First-principles data

| Crystal | Symmetry | Case | Theory | Remark | Result | measured |
|---|---|---|---|---|---|---|
| WZ gallium(III) arsenide(10-10) surface | - | 10.5 Å thick | LDA | - | calculated bandgap energy 0.88 eV | bulk GaAs (F-43m): band gap = 1.42 eV (300 K, bulk) |
| ZrTiSe4 | - | Nb incorporated on the Ti sublattice in a sheet, 16.7% Nb substitution | GFN1-xTB (tight binding) | doubtful: the average over energy may be far from the value at the Fermi level itself, and can even change the other way | DOS within ~0.4 eV of EF 0.914 states/eV per atom | - |
| RbNa2BO3 | No. 59 | Si incorporated on the B sublattice, 1/4 substitution | r²SCAN | - | total magnetic moment per cell 1 μ_B; maximum spin magnetic moment on a single atom 0.160 μ_B | - |
| HfZrSi2O8 | No. 119 | Bi incorporated on the Si sublattice (site 1 of 2), 1/6 substitution | RPBE | doubtful: it includes the strain energy of another functional's geometry | substitution energy 9.03 eV | - |
| Lu2Si3N4O3 | No. 113 | - | PBEsol | doubtful: it includes the strain energy of another functional's geometry | ΔHf -2.21 eV atom⁻¹ | - |
| Ru3Ga4 | No. 2 | neutral vacancy on the Ga sublattice (7-fold site), 35-atom supercell | r²SCAN | - | DOS within ~0.4 eV of EF 0.683 states/eV per atom | - |
| Mo2S2SeTe | No. 156 | neutral vacancy on the Te sublattice, 24-atom supercell | rSCAN | doubtful | total magnetic moment per cell 0.125 μ_B; maximum spin magnetic moment on a single atom 0.047 μ_B | - |
| HfOS | P213 | As substituting for S, 1 in 8 | revPBE | doubtful: it includes the strain energy of another functional's geometry | substitution energy 3.09 eV | - |
| ScTi3N4 | No. 65 | C incorporated on the N sublattice (next to 1 Sc and 5 Ti), 25% C substitution | PBEsol | - | DOS within ~0.4 eV of EF 0.309 states/eV per atom | - |
| aluminum nitride | - | (0001) slab, around 15 Å in thickness | PBEsol | - | ionization potential 5.41 eV | - |
| InGaSeTe | No. 160 | - | r²SCAN+D3(BJ) | - | direction-averaged hole mass mh (harmonic mean) 0.237 m_0 | - |
| MoAl5 | No. 182 | neutral vacancy on the Al sublattice (site 2 of 3), 48-atom supercell | rev-vdW-DF2 | doubtful | DOS within ~0.4 eV of EF 0.281 states/eV per atom | - |